r2SCAN+rVV10 gives a (11$\bar{2}$0) slab of calcium lead magnesium telluride (CaPbMgTe$_{3}$) in P3m1, No. 156 a surface energy of 0.61 J/m2.
r2SCAN gives the (013) surface of NbGaAl in Imm2 a surface energy of 1.07 J/m2.
r2SCAN gives a (10$\bar{1}$0) slab of gallium zirconium nitride (GaZr$_{3}$N$_{2}$) in P6$_{3}$/mmc, No. 194 a surface energy of 1.59 J/m2.
r2SCAN+rVV10 predicts that a (001) slab of cesium palladium antimonide (CsPd$_{2}$Sb$_{2}$) in I4/mmm, No. 139 has a surface energy of 0.39 J/m2.
r2SCAN+rVV10 predicts that a (102)-oriented intermetallic Pd$_{2}$CuAg surface in P4/mmm, No. 123 has a surface energy of 1.68 J/m2.
r2SCAN predicts that a (001)-oriented Li$_{2}$CaGeO$_{4}$ surface in I$\bar{4}$2m, No. 121 (alternate slab termination) (remark: may be polar) has a surface energy of 2.12 J/m2.
r2SCAN gives the (10-14) surface of Hf2Zr5B4N4 in R3m a surface energy of 2.50 J/m2.
r2SCAN predicts that the (011) surface of UNi2Zn3 in Imm2 has a surface energy of 1.48 J/m2.
r2SCAN+D4 gives the (110) surface of Ra2P in I-42d a surface energy of 0.42 J/m2.
r2SCAN predicts that a (010)-oriented GaSi$_{3}$C$_{3}$N surface in Pmm2, No. 25 has a surface energy of 2.95 J/m2.
r2SCAN gives the (001) surface of PdZrTe in P4/nmm a surface energy of 0.27 J/m2.
r2SCAN gives a (100)-oriented orthorhombic SrSnO$_{3}$ surface in Pnma, No. 62 a surface energy of 1.41 J/m2.
r2SCAN gives a (110)-oriented intermetallic NbPt surface in Pmmm, No. 47 a surface energy of 2.11 J/m2.
PBEsol gives a (0001) slab of yttrium palladium boride (Y$_{2}$Pd$_{6}$B) in R$\bar{3}$m, No. 166 a surface energy of 1.43 J/m2.
r2SCAN gives the (103) surface of RhIrSb in Pnma a surface energy of 1.27 J/m2.
r2SCAN predicts that the (10-1) surface of NiCu10ZnGe4 in P21/m (no spin) has a surface energy of 1.08 J/m2.